{"compound": "4H-CSi", "space_group": "P63mc", "system": "Cl_C–P_Si, 4H polytype, charge +1, spin 1/2, on the hexagonal site of C and the hexagonal site of Si, about Cs symmetry, nucleus: Cl with 3 Si at 2.20 to 2.46 Å, part of the defect, 2.46 Å from the atom with the most spin", "method": "r2SCAN on HSE06 geometries", "remark": "the isotropic part lacks core polarization; in a test radical the isotropic part was over 25% off the all-electron value", "³⁵Cl isotropic hyperfine coupling constant [MHz]": 65.9, "³⁵Cl dipolar hyperfine constant T (A∥ = a_iso + 2T) [MHz]": 2.09}